Simulation summary

r²SCAN+rVV10 gives an N atom (in C6H19N2Si, which has no bond to the surface; bonded to H, 2 C and Si; donating an H bond to O) of reacted SiMe2(NMe2)2 (turned into C6H19N2Si (with H from the slab, with no bond to the surface)) on (111)-oriented TiN with O on every N site of the next growth layer and H attached to one of every three such O atoms (coverage 1.08 per nm²) (remark: an idealized termination; other products may be lower) a N–H bond length of 1.10 Å, a N–C bond length of 1.49 Å, a N–Si bond length of 1.85 Å, a H···O distance of the donated hydrogen bond of 1.50 Å and a height along the surface normal, measured from the adsorbate-free slab's topmost heavy atom of 2.5 Å.
r²SCAN+rVV10 gives an N atom (bonded to 2 H and C, and to Al of the surface) of intact adsorbed BuNH2 on amorphous Al2O3 surface with OH at an areal density of 7.2 nm⁻² (coverage 0.90 per nm²) (remark: one small patch, and a learned potential made the glass; the surface is metastable, as it has a lower form) a N–H bond length of 1.02 Å, a N–C bond length of 1.49 Å, a N(adsorbate)-Al(surface) bond distance of 2.06 Å and a height along the surface normal, measured from the adsorbate-free slab's topmost heavy atom of 0.1 Å.
r²SCAN+rVV10 predicts that an N atom (in Br2H2HfN; bonded to 2 H and Hf; accepting an H bond from O) of the adsorbed product of the step O-HfBr3* + NH3 → O-HfBr2(NH2)* + HBr (earlier: HfBr4 binds at O-H and loses Br as HBr) on α-cristobalite SiO2(101) with 4.9 single silanols per nm² (coverage 0.61 per nm²) (remark: the product may have lower forms) has a N–H bond length of 1.01 Å, a N–Hf bond length of 2.05 Å, a r(H···A) as hydrogen-bond acceptor from O–H of 1.83 Å and a height along the surface normal, measured from the adsorbate-free slab's topmost heavy atom of 1.4 Å.
r²SCAN+rVV10 predicts that a surface N atom (bonded to H and Si, and to Si of the adsorbate; accepting an H bond from N, donating an H bond to N; 0.1 Å above the adsorbate-free surface's top heavy atom) beside the adsorbed product of the step N-H* + SiMe2(NMe2)2 → N-SiMe(NMe2)2* + CH4 on Si3N4(0001) (β phase, NH2: 6.0 nm⁻², NH: 6.0 nm⁻²) (coverage 0.67 per nm²) (remark: the product may have lower forms) has a N–H bond length of 1.02 Å, a N–Si bond length of 1.74 Å, a surface–adsorbate N–Si bond length of 1.72 Å, a r(H···A) as hydrogen-bond acceptor from N–H of 2.36 Å and a H···N distance of the donated hydrogen bond of 1.99 Å.
r²SCAN+rVV10 predicts that an N atom (in C6H6N; bonded to H and C, and to 2 Mo of the surface) of the adsorbed product of the step aniline → NHPh* + H* (aniline dissociates at a bond to H) on bare Mo(110) (coverage 0.89 per nm²) (remark: the product may have lower forms) has a N–H bond length of 1.02 Å, a N–C bond length of 1.41 Å, a minimum adsorbate–substrate bond length d(N–Mo) of 2.22 Å, a longest N–Mo bond length to the surface of 2.23 Å and a height along the surface normal, measured from the adsorbate-free slab's topmost heavy atom of 1.8 Å.
r²SCAN+rVV10 predicts that an N atom (bonded to H and 2 Si) of intact adsorbed SiMe3(NHSiMe3) on Ru(0001)-p(2×2)-O (θ = 1/4, hcp sites) (coverage 0.99 per nm²) has a N–H bond length of 1.02 Å, a N–Si bond length of 1.73 Å and a height along the surface normal, measured from the adsorbate-free slab's topmost heavy atom of 2.5 Å.
r²SCAN+rVV10 predicts that a surface N atom (bonded to H and 3 Al; 0.1 Å above the adsorbate-free surface's top heavy atom) beside reacted acetylacetone (enol) (split into C5H7O2 (on Al and N) and H (on N)) on clean AlN(10-10) surface (coverage 1.08 per nm²) (remark: other products may be lower) has a N–H bond length of 1.02 Å and a N–Al bond length of 1.91 Å.
r²SCAN+rVV10 gives an N atom (bonded to H and 2 Si) of gaseous hexamethyldisilazane (SiMe3(NHSiMe3)) (isolated molecule) a N–H bond length of 1.01 Å and a N–Si bond length of 1.73 Å.
r²SCAN+rVV10 predicts that an N atom (bonded to H and 2 Si, and to Ga of the surface; donating an H bond to O) of intact adsorbed SiMe3(NHSiMe3) on clean surface of InGaZnO4 in the amorphous phase (coverage 0.86 per nm²) (remark: one small patch, and a learned potential made the glass; a bond of the surface opens) has a N–H bond length of 1.05 Å, a shortest N–Si bond of 1.83 Å, a max. N-Si bond distance of 1.84 Å, a N(adsorbate)-Ga(surface) bond distance of 1.99 Å, a H···O distance of the donated hydrogen bond of 1.85 Å and a height along the surface normal, measured from the adsorbate-free slab's topmost heavy atom of 0.1 Å.
r²SCAN+rVV10 predicts that an N atom (bonded to H and 2 C) of gaseous N,N'-di-tert-butylacetamidine (HtBu-amd) (isolated molecule) has a N–H bond length of 1.00 Å, a shortest N–C bond of 1.37 Å and a max. N-C bond distance of 1.47 Å.
r²SCAN+rVV10 predicts that an N atom (in C4H13NSi2; bonded to H and 2 Si, and to Rh of the surface) of reacted SiMe3(NHSiMe3) (split into C4H13NSi2 (on Rh) and 2 × CH3 (on Rh)) on bare Rh(111) (coverage 1.01 per nm²) (remark: other products may be lower) has a N–H bond length of 1.02 Å, a shortest N–Si bond of 1.78 Å, a max. N-Si bond distance of 1.80 Å, a N(adsorbate)-Rh(surface) bond distance of 2.22 Å and a height along the surface normal, measured from the adsorbate-free slab's topmost heavy atom of 2.3 Å.
r²SCAN+rVV10 gives an N atom (bonded to H and 2 C) of gaseous N,N'-diisopropylformamidine (HiPr-fmd) (isolated molecule) a N–H bond length of 1.01 Å, a shortest N–C bond of 1.36 Å and a max. N-C bond distance of 1.46 Å.
r²SCAN+rVV10 gives a surface N atom (bonded to 2 H, and to Si of the adsorbate; donating an H bond to Cl, donating an H bond to N; 1.4 Å above the adsorbate-free surface's top heavy atom) beside reacted SiH2Cl2 (split into ClH4NSi (with NH2 from the slab, with no bond to the surface) and Cl (on Si)) on Si(100)-(2×1) with one NH2 and one H coadsorbed on each dimer in a non-alternating arrangement along the row (coverage 0.85 per nm²) (remark: other products may be lower) a N–H bond length of 1.01 Å, a surface–adsorbate N–Si bond length of 1.69 Å, a H···N distance of the donated hydrogen bond of 2.39 Å and a H···Cl distance of the donated hydrogen bond of 2.57 Å.
r²SCAN+rVV10 gives an N atom (in C5H16NSi2; bonded to H and 2 Si, and to Ru of the surface) of reacted SiMe3(NHSiMe3) (split into C5H16NSi2 (on Ru) and CH3 (on Ru)) on clean RuAl(110) surface (coverage 1.00 per nm²) (remark: other products may be lower) a N–H bond length of 1.02 Å, a shortest N–Si bond of 1.78 Å, a max. N-Si bond distance of 1.82 Å, a N(adsorbate)-Ru(surface) bond distance of 2.22 Å and a height along the surface normal, measured from the adsorbate-free slab's topmost heavy atom of 2.4 Å.
r²SCAN+rVV10 gives an N atom (in C6H6N; bonded to H and C, and to 2 Cu of the surface) of the adsorbed product of the step aniline → NHPh* + H* (aniline dissociates at a bond to H) on bare Cu(111) (coverage 1.14 per nm²) (remark: the product may have lower forms) a N–H bond length of 1.02 Å, a N–C bond length of 1.41 Å, a minimum adsorbate–substrate bond length d(N–Cu) of 2.00 Å, a longest N–Cu bond length to the surface of 2.06 Å and a height along the surface normal, measured from the adsorbate-free slab's topmost heavy atom of 1.7 Å.
r²SCAN+rVV10 predicts that an N atom (bonded to 2 H, and to Si and Co of the surface) of intact adsorbed NH2 on Si-terminated bare CoSi2(111) surface (outermost trilayer Si-Co-Si) (coverage 0.91 per nm²) has a N–H bond length of 1.01 Å, a N(adsorbate)-Si(surface) bond distance of 1.77 Å, a N(adsorbate)-Co(surface) bond distance of 2.06 Å and a height along the surface normal, measured from the adsorbate-free slab's topmost heavy atom of 1.3 Å.
r²SCAN+rVV10 gives a surface N atom (bonded to H and 3 Ga; level with the adsorbate-free surface's top heavy atom) beside reacted HBr (split into Br (on Ga) and H (on N)) on clean GaN(10-10) surface (coverage 1.01 per nm²) (remark: other products may be lower) a N–H bond length of 1.02 Å, a shortest N–Ga bond of 1.93 Å and a max. N-Ga bond distance of 1.95 Å.
r²SCAN+rVV10 gives an N atom (in NH; bonded to H, and to 3 W of the surface) of reacted NH2 (split into NH (on W) and H (on W)) on pristine tungsten (110) substrate (coverage 0.88 per nm²) (remark: other products may be lower) a N–H bond length of 1.02 Å, a minimum adsorbate–substrate bond length d(N–W) of 2.07 Å, a longest N–W bond length to the surface of 2.13 Å and a height along the surface normal, measured from the adsorbate-free slab's topmost heavy atom of 1.3 Å.
r²SCAN+rVV10 predicts that an N atom (bonded to H, C and Si; one of 2 alike) of gaseous bis(tert-butylamino)silane (SiH2(NHtBu)2) (isolated molecule) has a N–H bond length of 1.01 Å, a N–C bond length of 1.47 Å and a N–Si bond length of 1.71 Å.
r²SCAN+rVV10 predicts that an N atom (in NH2; bonded to 2 H, and to 2 Ir of the surface) of the adsorbed product of the step NH3 → NH2* + H* (NH3 dissociates at a bond to H) on pristine iridium (111) substrate (coverage 0.98 per nm²) (remark: the product may have lower forms) has a N–H bond length of 1.01 Å, a N(adsorbate)-Ir(surface) bond distance of 2.09 Å and a height along the surface normal, measured from the adsorbate-free slab's topmost heavy atom of 1.7 Å.
r²SCAN+rVV10 predicts that an N atom (in C8H26N4Zr; bonded to H, 2 C and Zr; donating an H bond to O; one of 2 alike) of reacted Zr(NMe2)4 (turned into C8H26N4Zr (with H2 from the slab, on O)) on 4H-SiC(0001), with one OH on each top Si atom (coverage 1.02 per nm²) (remark: an idealized termination; other products may be lower) has a N–H bond length of 1.05 Å, a N–C bond length of 1.47 Å, a N–Zr bond length of 2.40 Å, a H···O distance of the donated hydrogen bond of 1.65 Å and a height along the surface normal, measured from the adsorbate-free slab's topmost heavy atom of 2.1 Å.
r²SCAN+rVV10 predicts that an N atom (bonded to 2 H and N; accepting an H bond from O, donating an H bond to O) of intact adsorbed N2H4 on hydroxyl-covered monoclinic HfO2(-111) with OH densities of 2.3 nm⁻² (terminal) and 2.3 nm⁻² (bridging) (coverage 0.76 per nm²) has a N–H bond length of 1.02 Å, a N–N bond length of 1.44 Å, a r(H···A) as hydrogen-bond acceptor from O–H of 2.21 Å, a H···O distance of the donated hydrogen bond of 2.26 Å and a height along the surface normal, measured from the adsorbate-free slab's topmost heavy atom of 1.3 Å.
r²SCAN+rVV10 gives a surface N atom (bonded to H and 2 Si; 1.9 Å below the surface's top heavy atom; one of 3 alike) of amorphous Si2N2O with 1.7 NH2, 3.4 OH and 3.4 NH per nm² (remark: one small patch, and a learned potential made the glass; the surface is metastable, as it has a lower form) a N–H bond length of 1.01 Å, a shortest N–Si bond of 1.72 Å and a max. N-Si bond distance of 1.73 Å.